{"formula": "Mn2CoAl", "sg": "P4mm, #99", "xc": "r²SCAN", "color coordinate L*": 75, "CIELAB red-green coordinate a*": 0.00, "CIELAB yellow-blue coordinate b*": 0.00, "C*": 0.00}
{"formula": "Pd15AgSn4", "sg": "P4/mmm, #123", "xc": "r²SCAN", "color coordinate L*": 85, "CIELAB red-green coordinate a*": -2, "CIELAB yellow-blue coordinate b*": 4, "C*": 4}
{"formula": "NiPdCu4", "sg": "P4/mmm", "xc": "r²SCAN", "color coordinate L*": 84, "CIELAB red-green coordinate a*": 0.00, "CIELAB yellow-blue coordinate b*": 4, "C*": 4}
{"formula": "Sr2HfIrO6", "sg": "Fm-3m", "xc": "r²SCAN", "color coordinate L*": 41, "CIELAB red-green coordinate a*": -1, "CIELAB yellow-blue coordinate b*": -7, "C*": 7}
{"formula": "ScTiPd2", "sg": "Fm-3m, #225", "xc": "r²SCAN", "color coordinate L*": 71, "CIELAB red-green coordinate a*": 23, "CIELAB yellow-blue coordinate b*": 21, "C*": 32}
{"formula": "La3Ni2Si3", "sg": "Cmcm", "xc": "r²SCAN", "color coordinate L*": 75, "CIELAB red-green coordinate a*": -2, "CIELAB yellow-blue coordinate b*": 0.00, "C*": 2}
{"formula": "Y3Rh9Ga3Si2", "sg": "P-62m, #189", "xc": "r²SCAN", "color coordinate L*": 78, "CIELAB red-green coordinate a*": -1, "CIELAB yellow-blue coordinate b*": 6, "C*": 6}
{"formula": "Ag4Au4Ge", "sg": "I4/mmm, #139", "xc": "r²SCAN", "color coordinate L*": 89, "CIELAB red-green coordinate a*": 2, "CIELAB yellow-blue coordinate b*": 12, "C*": 12}
{"formula": "HfZrCTe", "sg": "R3m, #160", "xc": "r²SCAN", "color coordinate L*": 70, "CIELAB red-green coordinate a*": 2, "CIELAB yellow-blue coordinate b*": 4, "C*": 5}
{"formula": "FeNiPdPt", "sg": "I-4m2", "xc": "r²SCAN", "color coordinate L*": 86, "CIELAB red-green coordinate a*": 0.00, "CIELAB yellow-blue coordinate b*": 1, "C*": 1}
{"formula": "Gd2Mn3Cu9P7", "sg": "P-6, #174", "xc": "r²SCAN", "color coordinate L*": 76, "CIELAB red-green coordinate a*": 0.00, "CIELAB yellow-blue coordinate b*": 3, "C*": 3}
{"formula": "Ca2AgSb", "sg": "Fm-3m, #225", "xc": "r²SCAN+rVV10", "color coordinate L*": 68, "CIELAB red-green coordinate a*": 4, "CIELAB yellow-blue coordinate b*": -9, "C*": 10}
{"formula": "SrRuOsP2", "sg": "I-4m2, #119", "xc": "r²SCAN", "color coordinate L*": 68, "CIELAB red-green coordinate a*": 6, "CIELAB yellow-blue coordinate b*": -1, "C*": 7}
{"formula": "Sr2InPbP", "sg": "P21/m, #11", "xc": "r²SCAN+rVV10", "color coordinate L*": 74, "CIELAB red-green coordinate a*": -3, "CIELAB yellow-blue coordinate b*": 5, "C*": 6}
{"formula": "LaScSi3", "sg": "Cmcm, #63", "xc": "r²SCAN", "color coordinate L*": 78, "CIELAB red-green coordinate a*": 0.00, "CIELAB yellow-blue coordinate b*": 11, "C*": 11}
{"formula": "Sr2Ni5Zn5", "sg": "Pmmm, #47", "xc": "r²SCAN", "color coordinate L*": 80, "CIELAB red-green coordinate a*": 3, "CIELAB yellow-blue coordinate b*": 8, "C*": 8}